Computed values

* orthorhombic W₂C in Pnnm, No. 58: PW91 density of states within about 0.2 eV of the Fermi level 0.507 states/eV per atom
* monoclinic CaTiPd₄P₄ in C2/m, No. 12: PW91+SOC density of states within about 0.2 eV of the Fermi level 0.467 states/eV per atom
* hexagonal Ti₃Co₃Si₂Ge in P6̄, No. 174, -2% biaxial strain parallel to (0001): DFT (PBE) density of states within about 0.2 eV of the Fermi level 0.672 states/eV per atom, energy relative to the unstrained cell 9.358 meV/atom, mean in-plane stress, positive in tension -6.114 GPa
* WMoN2 in Pmc21: DFT (PBE) density of states within about 0.2 eV of the Fermi level 0.378 states/eV per atom
* Ni2B in I4/mcm: DFT (PBE) density of states within about 0.2 eV of the Fermi level 0.629 states/eV per atom
* tetragonal Ag₂CdSnO₄ in P4mm, No. 99: r2SCAN meta-GGA density of states within about 0.2 eV of the Fermi level 0.306 states/eV per atom
* Pt3In5Al in P3m1, -1.5% uniaxial strain along [0001]: DFT (PBEsol) density of states within about 0.2 eV of the Fermi level 0.385 states/eV per atom, uniaxial stress, positive in tension -1.273 GPa
* orthorhombic Zn₃PAs in Cmme, No. 67, P = 16 GPa: DFT (PBEsol) density of states within about 0.2 eV of the Fermi level 0.162 states/eV per atom
* trigonal VS₂ in P3̄m1, No. 164: PBE+D3(BJ) density of states within about 0.2 eV of the Fermi level 0.701 states/eV per atom, mean Fermi velocity 3.335 10⁵ m/s
* rhombohedral ordered Sn₀.₁₂₅Ge₀.₆₂₅Si₀.₂₅ in R3m, No. 160, -0.75% biaxial strain parallel to (0001): DFT (PBE) density of states within about 0.2 eV of the Fermi level 0.060 states/eV per atom, energy relative to the unstrained cell 1.311 meV/atom, mean in-plane stress, positive in tension -1.053 GPa
* AlB2-type YB2 in P6/mmm: TPSS density of states within about 0.2 eV of the Fermi level 0.325 states/eV per atom, mean Fermi velocity 6.115 10⁵ m/s
* orthorhombic KFeHf₂O₆ in Pmmm, No. 47: DFT (PBEsol) density of states within about 0.2 eV of the Fermi level 0.311 states/eV per atom, spin polarisation near the Fermi level -66.43 %, largest spin moment on one atom 3.125 μB
* orthorhombic Ru₃Co₂NiCu₂ in C222, No. 21: DFT (PBEsol) density of states within about 0.2 eV of the Fermi level 1.368 states/eV per atom, spin polarisation near the Fermi level -16.37 %, largest spin moment on one atom 0.984 μB
* monoclinic GaAsS₂Se₂ in Pm, No. 6: r2SCAN+rVV10 density of states within about 0.2 eV of the Fermi level 0.430 states/eV per atom
* gamma-VH₂ in Fm3̄m, No. 225: DFT-LDA density of states within about 0.2 eV of the Fermi level 0.451 states/eV per atom, mean Fermi velocity 3.592 10⁵ m/s
* WTiTe₄, nanosheet: DFT (PBE) density of states within about 0.2 eV of the Fermi level 0.708 states/eV per atom